compound; system; theory; remark; result
a-InGaZnO₄ at a low density of 5.53 g/cm³; "In atom (bonded to 5 O; 3.76 Å from the defect) at an O vacancy holding two H (charge 0; as two H on metals; the missing O was bonded to 4 In; nearest metals In at 2.1 Å, In at 2.3 Å, In at 2.3 Å, In at 2.5 Å and Zn at 3.5 Å)"; r²SCAN; "such values missed their lab check, which had only other elements; a learned potential made the glass; the structure isn't a minimum in HSE06"; "¹¹⁵In quadrupolar coupling constant C_Q 161 MHz; asymmetry parameter η of the electric field gradient tensor 0.27"
amorphous In2O3; "In atom (bonded to 6 O; 3.75 Å from the defect) at an O vacancy (charge 0; the missing O was bonded to 3 In; nearest metals In at 1.5 Å, In at 2.0 Å, In at 2.3 Å, In at 3.4 Å and In at 3.6 Å)"; HSE06 on r2SCAN geometries; "such values missed their lab check, which had only other elements; a learned potential made the glass; it may ionize in a larger cell"; ¹¹⁵In quadrupolar coupling constant C_Q 340 MHz
amorphous In-Ga-O with In:Ga = 3:1; In atom (bonded to 6 O at 2.07 to 2.38 Å), defect-free, quenched sample 2; r2SCAN with semicore states; "such values missed their lab check, which had only other elements; a learned potential made the glass"; ¹¹⁵In quadrupolar coupling constant C_Q 126 MHz
amorphous In-Ga-O with In:Ga = 2:1; In atom (bonded to 6 O at 2.06 to 2.37 Å), defect-free, quenched sample 1; LAK on r2SCAN geometries; "such values missed their lab check, which had only other elements; a learned potential made the glass"; ¹¹⁵In quadrupolar coupling constant C_Q -240 MHz
amorphous In-Ga-Zn-O (In:Ga:Zn = 2:1:1); "In atom (bonded to 5 O; to 6 O without the defect; 3.95 Å from the defect) at interstitial H (charge -1; as a hydroxyl; nearest metals Ga at 2.4 Å, In at 2.5 Å, In at 2.6 Å, Zn at 2.7 Å and In at 3.0 Å)"; HSE06 on r2SCAN geometries; "such values missed their lab check, which had only other elements; a learned potential made the glass; it may ionize in a larger cell; metals trap two of the electrons, and in HSE06 such forms are almost never as stable as charge +1"; ¹¹⁵In quadrupolar coupling constant C_Q -155 MHz
amorphous In-Ga-Zn-O (In:Ga:Zn = 3:1:2); In atom (bonded to 5 O at 2.06 to 2.24 Å), defect-free, quenched sample 3; HSE06 on r2SCAN geometries; "such values missed their lab check, which had only other elements; a learned potential made the glass"; ¹¹⁵In quadrupolar coupling constant C_Q 282 MHz
amorphous In-Ga-Zn oxide (In:Ga:Zn = 5:1:3); In atom (bonded to 6 O at 2.07 to 2.54 Å), defect-free, quenched sample 4; LAK on r2SCAN geometries; "such values missed their lab check, which had only other elements; a learned potential made the glass; the sign means little, as η is near 1"; ¹¹⁵In quadrupolar coupling constant C_Q 211 MHz
amorphous In-Ga-Zn oxide (In:Ga:Zn = 10:1:1); "In atom (with a share of the trapped electrons; neighbours O at 2.10, 2.13, 2.16 and 2.35 Å; nearest metal In at 2.83 Å; 3.87 Å from the defect) at interstitial H (charge -1; as a hydroxyl; nearest metals Ga at 2.4 Å, In at 2.8 Å, In at 3.0 Å, In at 3.1 Å and In at 3.1 Å)"; r²SCAN; "such values missed their lab check, which had only other elements; a learned potential made the glass; metals trap two of the electrons, and in HSE06 such forms are almost never as stable as charge +1; includes a lasting rearrangement of the glass"; "¹¹⁵In quadrupolar coupling constant C_Q 153 MHz; asymmetry parameter η of the electric field gradient tensor 0.62"
amorphous In-Ga-Zn-O (In:Ga:Zn = 4:1:1); "In atom (bonded to 6 O; 2.67 Å from the defect) at interstitial H (charge -1; as a hydroxyl; nearest metals In at 2.5 Å, Zn at 2.6 Å, In at 2.7 Å, In at 2.7 Å and In at 3.0 Å)"; HSE06 on r2SCAN geometries; "such values missed their lab check, which had only other elements; a learned potential made the glass; it may ionize in a larger cell; metals trap two of the electrons, and in HSE06 such forms are almost never as stable as charge +1"; ¹¹⁵In quadrupolar coupling constant C_Q 143 MHz
amorphous In-Ga-Zn-O (In:Ga:Zn = 2:1:2); "In atom (bonded to 5 O; 3.64 Å from the defect) at interstitial H (charge -1; as H on metal; nearest metals Zn at 1.6 Å, Ga at 1.8 Å, In at 3.0 Å, Zn at 3.5 Å and In at 3.5 Å)"; HSE06 on r2SCAN geometries; "such values missed their lab check, which had only other elements; a learned potential made the glass; usually not the lowest form at this charge; includes a lasting rearrangement of the glass"; ¹¹⁵In quadrupolar coupling constant C_Q 303 MHz
amorphous In-Ga-Zn oxide (In:Ga:Zn = 3:1:1); In atom (bonded to 6 O at 2.03 to 2.29 Å), defect-free, quenched sample 2; r2SCAN with semicore states; "such values missed their lab check, which had only other elements; a learned potential made the glass"; ¹¹⁵In quadrupolar coupling constant C_Q 215 MHz